Calculated properties

crystal & system & theory & remark & result \\
\hline
oxygen vacancy near the a-La₂O₃/a-SiO₂ interface & 4.1 Å from interface 1 on the amorphous La₂O₃ side, bonded to 4 La atoms, EF at the valence-band top of amorphous La₂O₃, relative to molecular O₂ & r²SCAN & one site in one model; a lower electronic state wasn't relaxed; not converged with the cell's size; not checked against measurements & ΔHf (q = 0) 6.19 eV \\
N_O in amorphous In-Ga oxide (In:Ga = 1:5) & mean over 5 sites with 4 Ga around the defect's anion, Fermi level at the conduction band minimum, against ½N2 and ½O2 & HSE & a learned potential made the glass; not checked against measurements, and a related check on crystals missed & charged-state formation energy (q = -1) 3.30 eV \\
phosphorus adatom on the (110) face of RuAl with both aluminum and ruthenium in the terminating layer & - & optB88-vdW//rev-vdW-DF2 & the same calculation in rev-vdW-DF2 missed its lab check & formation energy referenced to gas-phase PH₃ and H₂ -1.94 eV \\
V_Ga near the interface of pseudomorphic In₀.₅Ga₀.₅As on InP(001) & 8.1 Å into the In0.5Ga0.5As from interface 1, at a site bonded to 4 As, Fermi level at the VBM of In0.5Ga0.5As, against α-Ga & r²SCAN & one site in one model; a broken-symmetry spin state; not checked against measurements & ΔHf (q = -1) 3.64 eV \\
RuO(cymene) adsorbed on Ru(10-11) & cymene: p-cymene & r2SCAN+rVV10//rev-vdW-DF2 & the same calculation in rev-vdW-DF2 missed its lab check; an adsorbate's ring lies on the surface, and has nearly left its metal & E_f (vs. Ru(s), CH₄(g), H₂O(g), H₂(g)) 7.09 eV \\
atomic O adsorbate/Ir(100) system & - & rev-vdW-DF2 & this method missed its lab check & formation energy referenced to gas-phase H₂O and H₂ 0.31 eV \\
CC(O)O adsorbed on Rh(100) & - & rev-vdW-DF2 & this method missed its lab check & formation energy taking CH₄(g), H₂O(g) and H₂(g) as reference states 3.10 eV \\
Si vacancy (V_Si) near the SiO₂/4H-SiC(112̄0) interface & 2.3 Å into the 4H-SiC from interface 1, at a site bonded to 4 C, Fermi level at the VBM of 4H-SiC, against Si & r²SCAN & one site in one model; not checked against measurements & ΔHf (q = -2) 10.73 eV; ΔHf (q = -3) 13.43 eV \\
interstitial O₂ in amorphous InGaZnO_x (In:Ga:Zn = 1:1:2) & average over void-adjacent sites, EF = EC, referenced to gas-phase O₂ & HSE & a learned potential made the glass; not checked against measurements, and a related check on crystals missed; without dispersion & charged-state formation energy (q = -1) 0.35 eV; charged-state formation energy (q = -2) -0.20 eV \\
carbon interstitial near the heterointerface of an amorphous HfO₂ film on amorphous InGaZn₄O₇ & 1.7 Å into the amorphous InGaZn4O7 from interface 2, bonded to 3 O at charge +4, bonded to 2 O + 1 Zn at charge +2, Fermi level at the VBM of amorphous InGaZn4O7, against graphite & r²SCAN & one site in one model; not checked against measurements & ΔHf (q = +2) -1.06 eV \\
Cu(dmap) adsorbed on Al/Cu-terminated η2-CuAl(001) (axes b < c < a) & dmap: 1-dimethylamino-2-propoxide & RPBE//rev-vdW-DF2 & the same calculation in rev-vdW-DF2 missed its lab check & ΔE_form, energy zero set by solid Cu and CH₄, H₂O, NH₃ and H₂ gases 4.78 eV \\
interstitial chlorine in amorphous indium gallium zinc oxide (In:Ga:Zn = 3:2:1) & relative to ½Cl₂ with EF at the conduction band minimum, for a site whose q = -1 configuration is chloride, Cl bridging two In atoms at 2.60 and 2.85 Å & HISS & a learned potential made the glass; not checked against measurements; one site in one model; includes a lasting rearrangement of the glass & charged-state formation energy (q = -1) -1.04 eV \\
tmm adsorbed on Al-terminated Ni2Al3(10-11) & tmm: trimethylenemethane & optB88-vdW//rev-vdW-DF2 & the same calculation in rev-vdW-DF2 missed its lab check & formation energy referenced to gas-phase CH₄ and H₂ 1.93 eV \\
copper interstitial near the heterointerface of an amorphous Al₂O₃ film on amorphous InGaZnO₄ & 1.2 Å into the amorphous InGaZnO4 from interface 1, bonded to 4 O at charge +3, bonded to 3 O at charge +1, Fermi level at the VBM of amorphous InGaZnO4, against fcc Cu & r²SCAN & one site in one model; not checked against measurements & ΔHf (q = +2) -2.08 eV; ΔHf (q = +1) -0.97 eV \\
HCO on Si-terminated HfSi(210) (b < c < a setting) & - & r2SCAN+rVV10//rev-vdW-DF2 & the same calculation in rev-vdW-DF2 missed its lab check & formation energy taking CH₄(g), H₂O(g) and H₂(g) as reference states 1.05 eV \\
interstitial H near the interface of Si3N4 on Si(111) & 0.6 Å into the amorphous Si3N4 from interface 1, bonded to 1 N at charge +1, bonded to 1 Si at charge -1, Fermi level at the VBM of Si, against H2 molecules & HISS & one site in one model; its depth differs with its charge; not checked against measurements & ΔHf (q = +1) -2.14 eV \\
CHOH on Mo(110) with 3.6 preadsorbed PF₃ per nm² & cell cross-section 1.12 nm^2 & r2SCAN+rVV10//rev-vdW-DF2 & the same calculation in rev-vdW-DF2 missed its lab check on clean surfaces & formation energy taking CH₄(g), H₂O(g) and H₂(g) as reference states 0.91 eV \\
Al(N(CH3)2)I adsorbed on Al/Cu-terminated θ-CuAl2(101) & - & RPBE//rev-vdW-DF2 & the same calculation in rev-vdW-DF2 missed its lab check & ΔE_form, energy zero set by solid Al and CH₄, NH₃, HI and H₂ gases 0.47 eV \\
F_O in amorphous Ga-Zn oxide (Ga:Zn = 1:1) & avg. of 5 sites, 1 Ga + 1 Zn around the defect anion, EF = E_CBM, vs. ½F₂ and ½O₂ & HSE & a learned potential made the glass; not checked against measurements; some of its traps are shallow in r2SCAN, and may ionise in a larger cell & charged-state formation energy (q = -1) 0.51 eV \\
oxygen vacancy (V_O) close to the interface of gallium-terminated GaAs(001) with Al₂O₃ & 5.9 Å into the amorphous Al2O3 from interface 2, the lower cation-terminated (001) face of GaAs against Al2O3, at a site bonded to 3 Al, Fermi level at the VBM of GaAs, against O2 molecules & HSE & one site in one model; not checked against measurements & ΔHf (q = +1) 5.30 eV; ΔHf (q = 0) 6.17 eV \\
interstitial H near SiO₂ on polar Al₀.₂₅Ga₀.₇₅N faces & 3.6 Angstrom into the amorphous SiO₂ layer from interface 2, the N-face (0001̄) Al₀.₂₅Ga₀.₇₅N/SiO₂ interface, +1 state bonded to 1 O, -1 state bonded to 1 Ga, Fermi level at the top of the Al₀.₂₅Ga₀.₇₅N valence band, against H₂ molecules & r²SCAN & one site in one model; not checked against measurements & ΔHf (q = +1) -2.49 eV \\
interstitial H in the near-interface region of the Al₂SiO₅/GaN(0001) system & 3.3 Angstrom into the amorphous Al₂SiO₅ layer from interface 2, the N-face (0001̄) GaN/Al₂SiO₅ interface, +1 state bonded to 1 O, -1 state bonded to 2 Al, Fermi level at the top of the GaN valence band, against H₂ molecules & r²SCAN & one site in one model; not checked against measurements & ΔHf (q = +1) -1.92 eV; ΔHf (q = 0) 2.34 eV \\
oxygen vacancy near the a-ZrO₂/a-SiO₂ interface & with the Fermi level at the a-ZrO₂ VBM and O₂ molecules as reference state, 1.4 Å into a-SiO₂ from interface 2, bonds to 2 silicon and 1 zirconium & HSE & one site in one model; not checked against measurements & ΔHf (q = +2) -1.67 eV; ΔHf (q = +1) 2.52 eV; ΔHf (q = 0) 5.60 eV \\
incorporated water (one molecule, as H2O or two hydroxyls) in amorphous In-Ga-Zn-O with [In]:[Ga]:[Zn] = 1:2:1 & at a site beside a void where it rests at charge 0 as two hydroxyls, with O bonded to Ga at 1.96 Å, Ga at 1.98 Å, and O bonded to In at 2.22 Å, In at 2.27 Å, In at 2.28 Å, Fermi level at the conduction band minimum, against water vapour & HISS & a learned potential made the glass; not checked against measurements, and a related check on crystals missed; without dispersion; one site in one model & charged-state formation energy (q = 0) -1.66 eV \\